{"compound": "Si(111) terminated with one H per outermost Si atom", "system": "etch step (*Si)3SiH + H2(g) → (*Si)2SiH2 + *SiH (H2 breaking the Si-Si back bond), simulation cell with a 1.15 nm² cross-section parallel to the surface", "method": "ωB97M-V//r2SCAN+rVV10", "remark": "r2SCAN+rVV10 missed its lab check on barriers", "activation barrier (from the adsorbed state) [eV]": 3.06, "transition-state energy (relative to the separated reactants) [eV]": 3.04, "reverse barrier [eV]": 2.32}
{"compound": "α-cristobalite SiO2(101) with 4.9 single silanols per nm²", "system": "etch step (*O)2(*S)SiF + HF(g) + H2O(g) → (*O)2SiF2 + *SH + H2O(g) (HF breaking the Si-S back bond, with H2O as the proton's relay; S in place of one of the site's O neighbours), 1.63 nm² cell", "method": "rev-vdW-DF2//r2SCAN+rVV10", "remark": "r2SCAN+rVV10 missed its lab check on barriers", "activation barrier (from the adsorbed state) [eV]": 0.99, "transition-state energy (relative to the separated reactants) [eV]": -0.26, "reverse barrier (from the adsorbed products) [eV]": 0.07, "overall barrier (largest rise from any state to a later one, desorption included) [eV]": 1.35}
{"compound": "otherwise H-covered Si0.5Ge0.5(001)-2×1, strained to the lattice of Si (−2.0%)", "system": "reaction SiHCl3(g) → SiHCl2* + Cl* (dissociative adsorption) at the two atoms of one dimer (bare Ge and bare Ge), 2.36 nm² cell", "method": "RPBE//r2SCAN+rVV10", "remark": "r2SCAN+rVV10 missed its lab check on barriers; one random arrangement of the alloy", "activation barrier (from the adsorbed state) [eV]": 0.48, "transition-state energy (relative to the separated reactants) [eV]": 0.75, "reverse barrier [eV]": 1.40, "overall barrier (largest rise from any state to a later one) [eV]": 0.75}
{"compound": "amorphous Al2O3 film surface with an areal OH density of 7.2/nm²", "system": "reaction nPrCOOH → C4H7O2* + H* (nPrCOOH = butanoic acid), cell footprint 1.11 nm²", "method": "r2SCAN+rVV10", "remark": "this method missed its lab check on barriers; one patch of a glass that a learned potential made; the slab has a lower form", "activation barrier (from the adsorbed state) [eV]": 0.02, "transition-state energy (relative to the separated reactants) [eV]": -1.54}
{"compound": "amorphous HfO2 with 6.7 F per nm²", "system": "ligand transfer F* + AlCl(CH3)2 → CH3* + AlFCl(CH3), which hands CH3 to a top Hf atom (originally bonded to 5 F and 1 O), 1.19 nm² cell", "method": "ωB97M-V//r2SCAN+rVV10", "remark": "r2SCAN+rVV10 missed its lab check on barriers; one patch of a glass that a learned potential made; the barrier may be largely the molecule's release from another site; the surface is metastable, as it has a lower form", "activation barrier (from the adsorbed state) [eV]": 0.86, "transition-state energy (relative to the separated reactants) [eV]": -1.06, "reverse barrier (from the adsorbed products) [eV]": 0.30, "overall barrier (largest rise from any state to a later one, desorption included) [eV]": 2.23}
{"compound": "Ge(111) terminated with one Cl per outermost Ge atom", "system": "etch step (*Ge)GeCl3 → *GeCl + GeCl2(g) (GeCl2 leaving; once the site has reacted with 2 HCl), simulation cell with a 1.25 nm² cross-section parallel to the surface", "method": "rev-vdW-DF2//r2SCAN+rVV10", "remark": "r2SCAN+rVV10 missed its lab check on barriers; includes the strain of a crowded layer; its electronic state is in doubt", "activation barrier [eV]": 0.11, "reverse barrier (from the adsorbed products) [eV]": 0.67, "overall barrier (largest rise from any state to a later one, desorption included) [eV]": 0.32}
{"compound": "amorphous TiO2 film surface with an areal OH density of 4.1/nm²", "system": "reaction HfI4 → HfI3* + I*, cell footprint 1.46 nm²", "method": "ωB97M-V//r2SCAN+rVV10", "remark": "r2SCAN+rVV10 missed its lab check on barriers; one patch of a glass that a learned potential made", "activation barrier (from the adsorbed state) [eV]": 0.95, "transition-state energy (relative to the separated reactants) [eV]": -1.50}
{"compound": "4H-SiC(000-1) with single-bilayer steps and hydrogen passivation everywhere but the reaction site", "system": "reaction H2O(g) → OH* + H* (dissociative adsorption; OH goes to the Si atom and H to the C atom) at an atom of a step's edge and a top atom bonded to it (bare Si and bare C), cell cross-section 2.62 nm² parallel to the surface", "method": "r2SCAN+rVV10", "remark": "this method missed its lab check on barriers", "activation barrier (from the adsorbed state) [eV]": 0.14, "transition-state energy (relative to the separated reactants) [eV]": -0.86, "reverse barrier [eV]": 3.02}
{"compound": "a-Si3N4 with 4.3 NH2/nm² and 4.3 NH/nm²", "system": "reaction N-H* + Ru(tmm)(CO)3 → N-Ru(CO)3(tmm·H)* (Ru(tmm)(CO)3 = tricarbonyl(trimethylenemethane)ruthenium), cell footprint 1.16 nm²", "method": "optB88-vdW//r2SCAN+rVV10", "remark": "r2SCAN+rVV10 missed its lab check on barriers; its edge-sharing tetrahedra may be unusually reactive; one patch of a glass that a learned potential made; the adsorbed and transition states count from slightly different forms of the surface; the reference surface relaxed to a lower form; the saddle may be that of another motion; the slab has a lower form", "activation barrier (from the adsorbed state) [eV]": 0.91}
{"compound": "hydrogenated amorphous silicon nitride (a-SiN:H, 20 at.% H, Si44N62H26 supercell)", "system": "reaction Si-N + H2S → Si-SH + H-N of one molecule with one Si-N bond, for the bond with the lowest-energy transition state found", "method": "PBE0-D3(BJ) on r2SCAN+rVV10 geometries", "remark": "barely checked against measurements; the glass is a bond-switching model; probably about 0.2 eV too low, to judge by coupled cluster on molecules", "activation barrier (from the molecule's lowest state beside the bond) [eV]": 0.22}